According to SevenNet-0 (machine-learned potential), C substituting for N (next to 3 Si) in Ge3Si3N8 in R3 (1 in 16) has a substitutional energy of 2.98 eV.

According to vdW-DF-C09, a Cl dopant on a S site (site 3 of 3) in Mo₃S₃Se₅W in P3m1 (1-in-9 replacement) (remark: doubtful: it includes the strain energy of another functional's geometry) has a substitutional energy of 1.12 eV.

According to GGA-PBEsol, a Zr dopant on an Y site in yttrium scandium indium nitride (YScIn₂N₄) in R3m (1-in-4 replacement) has a substitutional energy of -0.07 eV.

At the GGA-PBEsol level, La substituting for Sc in ScTaO4 in Pnc2 (1 in 4) shows a substitutional energy of 0.75 eV.

According to SevenNet-l3i5 (machine-learned potential), Ti substituting for Ta in TaNb2C3 in P2/m (1 in 4) has a substitutional energy of -0.86 eV.

At the PET-OMat-S (machine-learned potential) level, Bi substituting for Si in β-Si3N4 in P63/m (1 in 12) shows a substitutional energy of 8.00 eV.

According to SevenNet-l3i5 (machine-learned potential), an As dopant on a Te site (next to 3 Hg and 1 Zn) in cadmium mercury zinc telluride (Cd₂HgZnTe₄) in P3m1 (1-in-16 replacement) has a substitutional energy of 0.57 eV.

According to PBE+D3(BJ), a N dopant on a S site in silver sulfide (Ag₂S) in Cmcm ((001)-oriented, in-plane biaxial strain of -2.4%, 1 of 8 sites doped) (remark: doubtful: it includes the strain energy of another functional's geometry) has a substitutional energy of 2.71 eV.

According to DFT-LDA, a substitutional vanadium atom (11-fold site) in omega-phase Ti (1-in-36 replacement) has a substitutional energy of 0.35 eV.

At the GGA-PBE level, a P dopant on a Se site in HfS₅SeSn₂ in P3m1 (1-in-4 replacement) (remark: doubtful: it includes the strain energy of another functional's geometry) shows a substitutional energy of 1.70 eV.

According to revPBE, As substituting for Si (site 2 of 2) in R8 Si in R-3 (1 in 32) (remark: doubtful: it includes the strain energy of another functional's geometry) has a substitutional energy of 0.51 eV.

According to PBE+D3, a P dopant on a Se site (site 2 of 3) in I₄SSb₄Se₃ in Pm (1-in-6 replacement) (remark: doubtful: it includes the strain energy of another functional's geometry) has a substitutional energy of 1.65 eV.

At the GGA-PBEsol level, a Ti dopant on a Sc site (site 3 of 3) in scandium indium aluminum carbide (Sc₆InAlC₂) in P4/mmm (1-in-18 replacement) shows a substitutional energy of 0.18 eV.

According to GGA-PBEsol, a Sn dopant on a B site in calcite-type BGaO₃ (1-in-8 replacement) has a substitutional energy of 6.53 eV.

At the rSCAN level, an Au dopant on a Fe site in iron indium sulfide (FeIn₂S₄) in I4₁/amd (1-in-4 replacement) (remark: doubtful: it includes the strain energy of another functional's geometry) shows a substitutional energy of 0.89 eV.

At the SevenNet-0 (machine-learned potential) level, a H dopant on a F site in cesium aluminum fluoride (Cs₃AlF₆) in Fm-3m (1-in-24 replacement) shows a substitutional energy of 4.87 eV.

At the PBE+D3(BJ) level, a Pb dopant on an In site (site 2 of 2) in BiIn₂SbTe₆ in Cm (1-in-6 replacement) shows a substitutional energy of 0.28 eV.

At the WC level, a Ti dopant on a Ga site (next to 4 Sb) in AsGa₂In₂Sb₃ in P1 (1-in-8 replacement) (remark: doubtful: it includes the strain energy of another functional's geometry) shows a substitutional energy of 1.06 eV.

According to PET-MAD-S 1.6 (machine-learned potential), a Zr dopant on a Ti site in titanium tantalum silicide (TiTaSi₄) in C2 (1-in-5 replacement) has a substitutional energy of -0.01 eV.

According to PET-MAD-S 1.6 (machine-learned potential), a Sn dopant on an In site in α′-Ag₃In in Pm-3m (1-in-8 replacement) has a substitutional energy of 0.32 eV.

According to GGA-PBE, a Pb dopant on an Al site in C15 Al₂Ca (1-in-16 replacement) has a substitutional energy of 0.40 eV.

At the GGA-PBE level, an Al dopant on a Ga site in cobalt gallium tin sulfide (Co₃GaSnS₂) in R-3m (1-in-4 replacement) (remark: doubtful: it includes the strain energy of another functional's geometry) shows a substitutional energy of -0.24 eV.

At the PET-MAD-S 1.6 (machine-learned potential) level, Sn substituting for Ga in GaAl3P3As in Pmm2 (1 in 4) shows a substitutional energy of 1.06 eV.

At the GGA-PBE level, a N dopant on a S site in zinc-blende CdS in F-43m (1-in-16 replacement) (remark: doubtful) shows a substitutional energy of 3.87 eV.

According to PET-MAD-S 1.6 (machine-learned potential), a Ta dopant on a Nb site in intermetallic TiNbCuAl₅ in P4/mmm (1-in-4 replacement) has a substitutional energy of 0.36 eV.

At the r2SCAN+rVV10 level, a Te dopant on a Se site (site 1 of 3) in HfS₇Se₃Sn₄ in P1 (1-in-6 replacement) (remark: doubtful: it includes the strain energy of another functional's geometry) shows a substitutional energy of 0.66 eV.

At the MACE-MPA-0 (machine-learned potential) level, a S dopant on an As site in AlAsInSb in R3m (1-in-7 replacement) shows a substitutional energy of -0.01 eV.

At the vdW-DF level, a Cl dopant on a C site in C₃NTi₄ in Pm-3m (1-in-12 replacement) (remark: doubtful: it includes the strain energy of another functional's geometry) shows a substitutional energy of 1.22 eV.

According to GGA-PBE, Y substituting for La (site 2 of 2) in cubic La2O3 in Ia-3 (1 in 16) (remark: doubtful: it includes the strain energy of another functional's geometry) has a substitutional energy of -0.21 eV.

According to r²SCAN, a Si dopant on a Ga site in a sheet of ClGaTe (1-in-12 replacement) has a substitutional energy of 1.88 eV.

At the SevenNet-l3i5 (machine-learned potential) level, Cu substituting for Ni (9-fold site) in YNiAl in P31m (1 in 9) shows a substitutional energy of 0.43 eV.

At the PET-OMat-S+D3(BJ) (machine-learned potential) level, a Bi dopant on a Hf site (site 1 of 2) in hafnium zirconium oxide (Hf₃ZrO₈) in Pmm2 (1-in-6 replacement) shows a substitutional energy of 8.19 eV.